DFT results

Task: estimate the HSE06 on r2SCAN geometries result for an O atom (bonded to 4 In at 2.13 to 2.42 Å) in indium gallium oxide (amorphous, 3 In per 1 Ga) (melt-quench model no. 7, without defects) (remark: such values missed their lab check; a learned potential made the glass).
Answer: ¹⁷O quadrupolar coupling constant C_Q 2.56 MHz

Task: estimate the LAK on r2SCAN geometries result for an O atom (bonded to 1 In, 1 Ga and 2 Zn; 2.89 Å from the defect) at an O vacancy (charge 0; the missing O was bonded to 1 In, 1 Ga and 2 Zn; nearest metals Ga at 1.6 Å, Zn at 1.7 Å, In at 2.1 Å, Zn at 2.6 Å and Ga at 3.3 Å) in amorphous phase of In-Ga-Zn-O with 1:1:4 cation stoichiometry (remark: such values missed their lab check; a learned potential made the glass).
Answer: ¹⁷O quadrupolar coupling constant C_Q -1.88 MHz

Q: What does LAK on r2SCAN geometries give for an O atom (bonded to 3 Ga; 2.47 Å from the defect) at an O vacancy with two H 2.7 and 4.2 Å away (charge +2; as one H on metal and a hydroxyl; the missing O was bonded to 3 Ga; the metals nearest to the vacant site are Ga at 2.0 Å, Ga at 2.1 Å, Ga at 2.4 Å, Ga at 2.8 Å and Ga at 3.4 Å) in gallium zinc oxide (amorphous, 5 Ga per 1 Zn) (remark: such values missed their lab check; a learned potential made the glass)?
A: The ¹⁷O quadrupolar coupling constant C_Q is 5.13 MHz.

Task: estimate the DFT-r2SCAN result for an O atom (bonded to 1 In, 1 Ga and 2 Zn at 1.94 to 2.22 Å) in amorphous In-Ga-Zn oxide (In:Ga:Zn = 1:4:1) (defect-free, quenched sample 5) (remark: such values missed their lab check; a learned potential made the glass; the sign means little, as η is near 1).
Answer: ¹⁷O quadrupolar coupling constant C_Q 2.46 MHz and quadrupolar asymmetry parameter ηQ 0.96

Q: What does DFT-r2SCAN give for an O atom (bonded to 2 In and 1 Ga; 2.83 Å from the defect) at an O vacancy holding one H (charge +1; as H on metal; the missing O was bonded to 1 In, 2 Ga and 1 Zn; nearest metals Ga at 2.0 Å, Zn at 2.1 Å, In at 2.3 Å, Ga at 2.4 Å and Ga at 3.4 Å) in amorphous phase of In-Ga-Zn-O with 2:3:1 cation stoichiometry (remark: such values missed their lab check; a learned potential made the glass; includes a lasting rearrangement of the glass)?
A: The ¹⁷O quadrupolar coupling constant C_Q is 4.48 MHz and the quadrupolar asymmetry parameter ηQ is 0.56.

Task: estimate the HSE06 on r2SCAN geometries result for an O atom (bonded to 3 In and 1 Zn; to 4 In and 1 Zn without the defect; 2.49 Å from the defect) at an O vacancy (charge +2; the missing O was bonded to 3 In and 1 Zn; nearest metals In at 2.0 Å, Zn at 2.4 Å, In at 2.5 Å, In at 2.6 Å and Zn at 3.2 Å) in amorphous In-Zn oxide (In:Zn = 2:1) (remark: such values missed their lab check; a learned potential made the glass).
Answer: ¹⁷O quadrupolar coupling constant C_Q -2.00 MHz

Q: What does HSE06 on r2SCAN geometries give for an O atom (bonded to 2 Ga and 2 Zn at 1.92 to 2.09 Å) in gallium zinc oxide (amorphous, 2 Ga per 1 Zn) (melt-quench model no. 5, without defects) (remark: such values missed their lab check; a learned potential made the glass)?
A: The ¹⁷O quadrupolar coupling constant C_Q is -2.61 MHz.

Q: What does LAK on r2SCAN geometries give for an O atom (bonded to 1 In and 2 Ga; 1.90 Å from the defect) at an O vacancy holding two H (charge +2; as one H on metal and a hydroxyl; the missing O was bonded to 2 In and 2 Ga; nearest metals Ga at 1.7 Å, In at 2.3 Å, In at 2.4 Å, Ga at 2.6 Å and In at 3.5 Å) in amorphous phase of In-Ga-Zn-O with 3:2:1 cation stoichiometry (remark: such values missed their lab check; a learned potential made the glass)?
A: The ¹⁷O quadrupolar coupling constant C_Q is 4.31 MHz.